Simulation summary

Within HSE06@PBE, a two-dimensional structure of SnBrI (keeping the PbBrI lattice) is found to have a calculated band gap of 2.8 eV.

Experiment gives CdS (greenockite, P63mc) a formation enthalpy of -0.839 eV/atom (298.15 K). Within PBE+D3, NaCl-type CdS is found to have a ΔH_f of -0.6 eV atom⁻¹.

Within PBEsol, La4MnFe3Si4 (space group P-4m2, no. 115) is found to have a magnetic moment per atom of 0.1 μ_B/atom.

A sheet of CoTe2 (+2% biaxial strain in its plane) was studied in AM05, where its DOS near E_F (about ±0.2 eV) equals 0.853 states/eV per atom, its E_strain equals 6.918 meV atom⁻¹ and its mean normal membrane stress (tension positive) equals 1.178 N/m.

Within r2SCAN, W6C5 (space group C2/m, no. 12) is found to have a unit cell dimension a of 5.292 Å, a cell length b of 9.181 Å, a cell parameter along the c axis of 5.271 Å, a ρ of 15.99 g/cc, an average nearest-neighbor distance ⟨d_NN⟩ of 2.149 Å and a β angle of the conventional unit cell of 109.4 °.

Within PBEsol, Ca3PSb (space group Pmm2, no. 25) (-2.25% (010) biaxial strain) is found to have an E_strain of 5.693 meV atom⁻¹ and an average in-plane stress (σ_xx + σ_yy)/2 (tensile > 0) of -1.180 GPa.

Ba2ZrTiO6 (space group Fm-3m, no. 225) was studied in SevenNet-l3i5 (machine-learned potential), where its V/N equals 14 A^3/atom.

Within PBE0@PBE, SnSi5Ge6 (space group Pmm2, no. 25) (uniaxially strained by +1.5% along [010]) (remark: doubtful: the step to a band edge, which was taken from another method's bands, may not hold here) is found to have a calculated band gap of 1.3 eV.

Rb2Ba3Sr3 (space group R3m, no. 160) (keeping the Cs2Ba3Sr3 lattice) was studied in PBE, where its average nearest-neighbor distance ⟨d_NN⟩ equals 4.410 Å and its mean Rb-site bond distance (CN = 8) equals 4.432 Å.

GeSnSi4N8 (space group P1, no. 1) (uniaxially strained by -2.4% along [100]) was studied in PBEsol, where its unit cell dimension a equals 5.636 Å, its cell length b equals 5.809 Å, its cell parameter along the c axis equals 5.825 Å, its ρ equals 4.665 g/cc, its average nearest-neighbor distance ⟨d_NN⟩ equals 1.753 Å and its d_min(Si–first shell) equals 1.695 Å.

A two-dimensional structure of PbGeS2Se2 was studied in PBEsol (remark: doubtful), where its work function Φ equals 5.6 eV.

Al2SnO5 (space group Pnma) was studied in PBE, where its V/N equals 12 A^3/atom.

Measurements on unstrained TiO2 (anatase, I41/amd) find a static permittivity of 31. anatase (TiO2) (-3% (001) biaxial strain) was studied in PBE, where its static dielectric constant κ equals 37.

Sc2Sn2O7 (space group Fd-3m, no. 227) was studied in MACE-MPA-0 (machine-learned potential), where its V/N equals 12 A^3/atom.

Within PET-MAD-S 1.6 (machine-learned potential), InGaSb2 (space group Cm, no. 8) (remark: without LO-TO splitting) is found to have a maximum zone-center phonon frequency (no LO-TO splitting) of 210 cm-1.

Within r2SCAN, HfTaC2 (space group P2/m, no. 10) (chemically ordered, P2/m) is found to have a V/N of 12 A^3/atom.

Within Stillinger-Weber (force field), Zn5HgS3Te3 (space group P3m1) is found to have a lowest q = 0 optical phonon frequency ν_opt (minus sign if imaginary) of 31.40 cm-1.

Within SCAN, CaNi2As2 (space group I4/mmm, no. 139) is found to have a DOS near E_F (about ±0.2 eV) of 0.484 states/eV per atom.

CoNi3Si4 (space group R3, no. 146) was studied in MACE-MPA-0 (machine-learned potential), where its V/N equals 11 A^3/atom.

Within LAK, WTiN (space group Pmn2_1, no. 31) (keeping the ZrTiN lattice) is found to have a DOS near E_F (about ±0.2 eV) of 0.599 states/eV per atom.

Within PET-OMat-S (machine-learned potential), RbGeBrI2 (space group Cm, no. 8) (uniaxially strained by +2.4% along [001]) is found to have an E_strain of 0.758 meV atom⁻¹ and a uniaxial stress (tension positive) of 0.224 GPa.

Within LDA, a two-dimensional structure of Ti2SSe3 (in-plane uniaxial ε = +1.5%, ⊥ shortest lattice translation) is found to have a unit cell dimension a of 3.384 Å, a cell length b of 5.989 Å, an average nearest-neighbor distance ⟨d_NN⟩ of 2.445 Å, a z_max − z_min of the atomic positions of 3.113 Å, a d_min(Se–first shell) of 2.508 Å and a d_max from Se to its first coordination shell of 2.537 Å.

Within r2SCAN, LaTiO2Te (space group P4/mmm, no. 123) (remark: doubtful) is found to have a largest on-site spin moment of 0.550 μB.

GaAl3O6 (space group R-3, no. 148) (uniaxially strained by -1% along [11-20]) was studied in PBE, where its V/N equals 9 A^3/atom.

Within SevenNet-l3i5 (machine-learned potential), FeCoC2O6 (space group R-3) (-2.4% biaxial strain in the (0001) plane, other dimensions held) is found to have an E_strain of 11.79 meV atom⁻¹ and an average in-plane stress (σ_xx + σ_yy)/2 (tensile > 0) of -8.373 GPa.

Within BLYP, Pd5CoGeSi2 (space group Amm2) is found to have a DOS near E_F (about ±0.2 eV) of 0.452 states/eV per atom.

MgZn2S3 (space group P3m1, no. 156) was studied in PBE, where its V/N equals 21 A^3/atom.

Within PBEsol, Ge3Si (space group P-4m2, no. 115) (-3% (100) biaxial strain) is found to have a V/N of 21 A^3/atom.

Experiment gives Cd0.75Hg0.25Te (alloy, F-43m) an optical gap of 1.15 eV (film, electrodeposited as x = 0.72, annealed at 300 C with Hg loss, optical absorption). Within HSE06@PBE, Cd3HgTe4 (space group P-43m, no. 215) is found to have a calculated band gap of 1.1 eV.

Tl3Br2I (space group P-6m2, no. 187) (uniaxially strained by +1% along [0001]) was studied in PBE, where its calculated band gap equals 1.8 eV.

Within PBEsol, Ti2TaNbRu4 (space group P4/mmm, no. 123) (+1.6% (001) biaxial strain) is found to have an out-of-plane strain normal to (001) of -2.055 %.

Within SevenNet-l3i5 (machine-learned potential), SnSi4Ge5 (space group Cm) (+3% uniaxial strain along [001]) is found to have an E_strain of 5.943 meV atom⁻¹ and a uniaxial stress (tension positive) of 2.753 GPa.